[r2SCAN meta-GGA] Pd3Tl2S2 in R-3m, (0001) surface, ending in half a plane of Tl over S: surface energy = 0.3 J/m2
[r2SCAN+rVV10] CoEr₆Br₁₀ in P1̄, No. 2, (010)-oriented surface, outermost layer Br, subsurface Br and Er: surface energy = 0.2 J/m2
[r2SCAN+rVV10] zinc-blende mercury telluride, (100)-oriented surface, outermost layer a half layer of Hg, subsurface Te: surface energy = 0.2 J/m2
[r2SCAN meta-GGA] alpha-NaNH2 in Fddd, (111) surface, ending in H over H and N: surface energy = 0.2 J/m2
[r2SCAN+rVV10] Bi₂AgY in P4/nmm, No. 129, (001)-oriented surface, outermost layer a half layer of Bi, subsurface Y: surface energy = 0.8 J/m2
[r2SCAN meta-GGA] Ti₄FeS₈ in C2/m, No. 12, (201̄)-oriented surface, outermost layer a half layer of Fe, subsurface 4 S: surface energy = 0.4 J/m2
[r2SCAN meta-GGA] Hf5B6 in Cmmm, (021) surface, ending in half a plane of Hf over Hf, Hf and B: surface energy = 3.5 J/m2
[r2SCAN meta-GGA] LaMg5Ir2 in Immm, (011) surface, ending in half a plane of La over Mg: surface energy = 1.3 J/m2